First-principles data

r²SCAN gives a neutral Mg monovacancy (4-fold site) in Mg5Zn4Al4 in P-1 (26-site supercell, all Δμ = 0 relative to the elemental phases) a formation energy of 1.04 eV.
HSE predicts that a neutral Pt monovacancy (site 2 of 4) in Pt9In2Bi in P4/mmm (24-site supercell, all Δμ = 0 relative to the elemental phases) (remark: doubtful: it includes the strain energy of another functional's geometry) has a formation energy of 1.09 eV.
SevenNet-l3i5 (machine-learned potential) gives a neutral Ba monovacancy in BaTiO3 in Pm (30-site supercell, all Δμ = 0 relative to the elemental phases) a formation energy of 8.46 eV.
PET-OMat-S (machine-learned potential) gives a neutral Zn monovacancy (site 2 of 4) in YSc3Zn8 in P3m1 (36-site supercell, all Δμ = 0 relative to the elemental phases) a formation energy of 1.63 eV.